Formula & Symmetry & System & Theory & E_vac − E_F [eV] \\
\hline
Hf2TiSe2Te4 & C2/m & sheet, 1 layer & r2SCAN+D3(BJ) & 5.0 \\
Ag4CuAl3(110) surface & P2/m, no. 10 & film thickness 9.8 Å & HSEsol & 4.6 \\
AgAuS2(010) surface & C2/m, no. 12 & film thickness 3.6 Å & HSE06 & 6.1 \\
SrMg2Y(110) surface & P4/mmm, no. 123 & film thickness 5.6 Å & HSE06 & 3.2 \\
ZrTa2SiC4(11-20) surface & P3m1, no. 156 & film thickness 8.4 Å & r²SCAN & 3.5 \\
Ca2Pd2Ga(100) surface & C2/c, no. 15 & film thickness 9.5 Å & rev-vdW-DF2 & 3.3 \\
WAlO4(100) surface & Cmmm, no. 65 & film thickness 6.3 Å & PBEsol & 7.0 \\
Ti2Al & P63/mmc & (10-10) surface, 11.7 Å film & r²SCAN & 4.0 \\
TaNbN2(10-10) surface & P-62m, no. 189 & film thickness 14.6 Å & HSE12 & 4.6 \\
RhPt2Zn3 & P4/mmm & (101) surface, 11.4 Å film & r²SCAN & 4.6 \\
Co8Al(100) surface & I4/mmm, no. 139 & film thickness 11.1 Å & HSE06 & 4.0 \\
CaSc4Zn5(101) surface & P4/mmm, no. 123 & film thickness 9.9 Å & r2SCAN+rVV10 & 3.5 \\
MnSnSe4 & P2/m & sheet, 3 layers & LDA & 5.9 \\
BaSnBi2(110) surface & Cmcm, no. 63 & film thickness 9.0 Å & HSE06 & 2.8 \\
Y4AgIn(110) surface & P4/mmm, no. 123 & film thickness 10.0 Å & PBEsol & 3.2 \\
L12-ordered CoPt3(111) surface & - & film thickness 8.8 Å & PBEsol & 5.5 \\
PdBiAs(001) surface & P213, no. 198 & film thickness 6.3 Å & SCAN+rVV10 & 4.6 \\
Y2Ni2Te(11-20) surface & P-6m2, no. 187 & film thickness 6.0 Å & HSE03 & 3.5 \\
Hf2GeN(11-20) surface & P63/mmc, no. 194 & film thickness 8.0 Å & PBEsol & 3.5 \\
Ti3In(100) surface & I4/mmm, no. 139 & film thickness 8.0 Å & vdW-DF3-opt2 & 4.2 \\
VRhNiZn(110) surface & P4mm, no. 99 & film thickness 3.8 Å & HSE06 & 4.4 \\
ScZrRuIr(110) surface & F-43m, no. 216 & film thickness 9.1 Å & PBEsol & 4.3 \\
Zr2WSi2(100) surface & P4/mbm, no. 127 & film thickness 13.3 Å & r2SCAN+SOC & 3.9 \\
Mg7Sn(100) surface & I4/mmm, no. 139 & film thickness 11.2 Å & PBEsol & 3.8 \\